DFT results

Ti9In4C6 (P-3m1)
functional: r2SCAN meta-GGA
ρ: 6.02 g/cm³
E_hull (compound itself excluded from the hull): 9 meV/atom
E_coh: 5.96 eV per atom
electronic density of states at the Fermi level N(E_F): 0.32 per eV per atom

Sc3B4Br (R-3m)
functional: r2SCAN meta-GGA
ρ: 4.27 g/cm³
E_coh: 5.71 eV per atom
electronic density of states at the Fermi level N(E_F): 0.272 per eV per atom

GeWO5 (P4/n)
functional: r2SCAN meta-GGA
ρ: 6.53 g/cm³
E_hull (compound itself excluded from the hull): 47 meV/atom
E_coh: 5.78 eV per atom

ordered Hf0.5Zr0.5N (R-3m), NSP calculation
functional: r2SCAN meta-GGA
ρ: 10.44 g/cm³
E_coh: 7.33 eV per atom
electronic density of states at the Fermi level N(E_F): 0.309 per eV per atom

NiZn2 (Pnma)
functional: r2SCAN meta-GGA
ρ: 8.55 g/cm³
E_coh: 2.72 eV per atom
electronic density of states at the Fermi level N(E_F): 0.437 per eV per atom

Zn3AsTe2 (Cmc2_1)
functional: r2SCAN meta-GGA
ρ: 5.57 g/cm³
E_hull (compound itself excluded from the hull): 106 meV/atom
E_coh: 2.32 eV per atom
electronic density of states at the Fermi level N(E_F): 0.43 per eV per atom

Ba3Ge4Te (I4/mcm)
functional: r2SCAN+rVV10
ρ: 5.20 g/cm³
E_hull (compound itself excluded from the hull): 33 meV/atom
E_coh: 4.16 eV per atom

Mg4Co7Ge (Amm2)
functional: r2SCAN meta-GGA
ρ: 5.96 g/cm³
E_hull (compound itself excluded from the hull): 43 meV/atom
E_coh: 3.70 eV per atom
electronic density of states at the Fermi level N(E_F): 0.63 per eV per atom

HfNb3O6 (R-3)
functional: r2SCAN meta-GGA
ρ: 6.58 g/cm³
E_hull (compound itself excluded from the hull): -15 meV/atom
E_coh: 7.16 eV per atom

ordered WTe0.5Se1.5 (P-3m1)
functional: r2SCAN+rVV10
ρ: 9.26 g/cm³
E_hull (compound itself excluded from the hull): 34 meV/atom
E_coh: 5.00 eV per atom

PbSb2(PO4)2(P2O7)2 (R-3)
functional: r2SCAN+rVV10
ρ: 4.06 g/cm³
E_hull (compound itself excluded from the hull): 36 meV/atom
E_coh: 4.99 eV per atom

InGa2AsTe2Se (Pmm2)
functional: r2SCAN+rVV10
ρ: 5.41 g/cm³
E_coh: 3.21 eV per atom

Ba2MgTeO6 (P-3m1)
functional: r2SCAN meta-GGA
ρ: 6.28 g/cm³
E_hull (compound itself excluded from the hull): 9 meV/atom
E_coh: 5.02 eV per atom

Al3SbI6 (P2_1)
functional: r2SCAN+rVV10
ρ: 4.14 g/cm³
E_hull (compound itself excluded from the hull): 25 meV/atom
E_coh: 2.89 eV per atom

Ba3NiO4 (Cmcm)
functional: r2SCAN meta-GGA
ρ: 5.99 g/cm³
E_hull (compound itself excluded from the hull): 54 meV/atom
E_coh: 5.12 eV per atom

V6O7 (R-3)
functional: r2SCAN meta-GGA
ρ: 5.32 g/cm³
E_hull (compound itself excluded from the hull): 7 meV/atom
E_coh: 6.11 eV per atom

Ca2Sc2InO2 (I4/mmm)
functional: r2SCAN meta-GGA
ρ: 4.19 g/cm³
E_hull (compound itself excluded from the hull): 171 meV/atom
E_coh: 4.80 eV per atom
electronic density of states at the Fermi level N(E_F): 0.35 per eV per atom

Cu4SeS3 (P4mm)
functional: r2SCAN+rVV10
ρ: 5.11 g/cm³
E_hull (compound itself excluded from the hull): 151 meV/atom
E_coh: 3.67 eV per atom
electronic density of states at the Fermi level N(E_F): 0.77 per eV per atom

Sr2Ti2As2OF2 (I4/mmm)
functional: r2SCAN meta-GGA
ρ: 4.93 g/cm³
E_hull (compound itself excluded from the hull): -31 meV/atom
E_coh: 5.23 eV per atom

MnScN (P4/nmm)
functional: r2SCAN meta-GGA
ρ: 5.07 g/cm³
E_hull (compound itself excluded from the hull): 43 meV/atom
E_coh: 5.42 eV per atom
electronic density of states at the Fermi level N(E_F): 0.25 per eV per atom

CaSnN2 (Pna2_1)
functional: r2SCAN+rVV10
ρ: 4.76 g/cm³
E_hull (compound itself excluded from the hull): 59 meV/atom
E_coh: 4.46 eV per atom

Cs2ZnTe2 (P4_2/mcm)
functional: DFT (PBEsol)
ρ: 4.73 g/cm³
E_hull (compound itself excluded from the hull): 29 meV/atom

BaY3Si4 (Pmmn)
functional: r2SCAN meta-GGA
ρ: 4.14 g/cm³
E_hull (compound itself excluded from the hull): 25 meV/atom
E_coh: 4.92 eV per atom
electronic density of states at the Fermi level N(E_F): 0.47 per eV per atom

indium(II) sulfide (InS) (P6_3/mmc)
functional: r2SCAN+rVV10
ρ: 4.61 g/cm³
E_hull (compound itself excluded from the hull): 13 meV/atom
E_coh: 3.55 eV per atom
experiment: InS (orthorhombic, Pnnm): density = 5.2 g/cm³ (298 K)

BaCaGe (Pnma)
functional: r2SCAN meta-GGA
ρ: 4.15 g/cm³
E_hull (compound itself excluded from the hull): -37 meV/atom
E_coh: 3.38 eV per atom

LaZr2Pt (P4_2/n)
functional: r2SCAN meta-GGA
ρ: 8.59 g/cm³
E_hull (compound itself excluded from the hull): 192 meV/atom
E_coh: 5.74 eV per atom
electronic density of states at the Fermi level N(E_F): 0.98 per eV per atom

Mg3Si8O19 (C2/c)
functional: r2SCAN meta-GGA
ρ: 2.77 g/cm³
E_coh: 6.22 eV per atom

Cs2LiScCl6 (Fm-3m)
functional: r2SCAN+rVV10
ρ: 3.35 g/cm³
E_hull (compound itself excluded from the hull): -21 meV/atom
E_coh: 3.99 eV per atom

MgAlHf2N4 (P4/mmm)
functional: r2SCAN meta-GGA
ρ: 9.05 g/cm³
E_hull (compound itself excluded from the hull): 210 meV/atom
E_coh: 6.18 eV per atom
electronic density of states at the Fermi level N(E_F): 0.12 per eV per atom

Ca3V2O8 (I4122)
functional: r2SCAN meta-GGA
ρ: 3.29 g/cm³
E_hull (compound itself excluded from the hull): -17 meV/atom
E_coh: 6.04 eV per atom
experiment: Ca3V2O8 (R3c): density = 3.177 g/cm³ (X-ray density)

Cd6Te5S (P3m1)
functional: r2SCAN+rVV10
ρ: 5.66 g/cm³
E_hull (compound itself excluded from the hull): 27 meV/atom
E_coh: 2.50 eV per atom

Co2PtGe4As2 (P2_1/c)
functional: r2SCAN meta-GGA
ρ: 8.66 g/cm³
E_hull (compound itself excluded from the hull): 76 meV/atom
E_coh: 4.21 eV per atom
electronic density of states at the Fermi level N(E_F): 0.22 per eV per atom